DFT results

## Rb2PdH2 [I4/mmm], (110) surface, 9.0 Å film
optPBE-vdW results
E<sub>vac</sub> − E<sub>CBM</sub>: 2.08 eV

## Ca<sub>2</sub>Pb [Pnma], (100)-oriented surface, 18.4 Å thick
DFT (PBEsol) results
E<sub>vac</sub> − E<sub>CBM</sub>: 2.53 eV

## NiCO<sub>5</sub> [P1], sheet, 1 monolayer
r2SCAN+rVV10 results
remark: doubtful: the run may have ended in a false, metastable or unconverged electronic or spin state
E<sub>vac</sub> − E<sub>CBM</sub>: 5.68 eV

## Fr2 I6 Th1(10-10) surface [P-3m1, no. 164], slab thickness = 21.8 Å
DFT (PBEsol) results
E<sub>vac</sub> − E<sub>CBM</sub>: 2.41 eV

## Bi<sub>2</sub>Sb<sub>3</sub>GaTe<sub>9</sub> [Cm], sheet, 1 monolayer
HSE06+D3(BJ) results
remark: doubtful: this k-mesh is coarse for a metal
E<sub>vac</sub> − E<sub>CBM</sub>: 4.58 eV

## In<sub>2</sub>AlAsSb<sub>2</sub> [I-4m2], (100)-oriented surface, 8.8 Å thick
DFT (PBEsol) results
E<sub>vac</sub> − E<sub>CBM</sub>: 3.98 eV

## Ta<sub>2</sub>W<sub>2</sub>S<sub>7</sub>Se [Cm], sheet, layer count 2
MS1 results
remark: doubtful
E<sub>vac</sub> − E<sub>CBM</sub>: 5.73 eV

## WMoS4, neutral Mo vacancy in a sheet, 24-atom cell
HSE06 hybrid DFT results
E<sub>vac</sub> − E<sub>CBM</sub>: 5.54 eV

## Yb<sub>2</sub>OS<sub>2</sub> [P2<sub>1</sub>/c], (010)-oriented surface, 13.4 Å thick
r2SCAN meta-GGA results
remark: 4f levels left out
E<sub>vac</sub> − E<sub>CBM</sub>: 3.16 eV

## Sn<sub>4</sub>PtS<sub>8</sub>Se<sub>2</sub> [Cm], sheet, layer count 2
optB88-vdW results
remark: doubtful: the reference from which the result counts may be unsound
E<sub>vac</sub> − E<sub>CBM</sub>: 5.49 eV

## SrYAuSe<sub>3</sub>, (010) film, ~8 Å thick, indexed on the ordered crystal's axes, outermost Se replaced by S
r2SCAN meta-GGA results
E<sub>vac</sub> − E<sub>CBM</sub>: 3.40 eV

## PdN<sub>2</sub>O<sub>6</sub> [P2<sub>1</sub>/c], sheet, 1 monolayer
v2-sregTM results
E<sub>vac</sub> − E<sub>CBM</sub>: 5.26 eV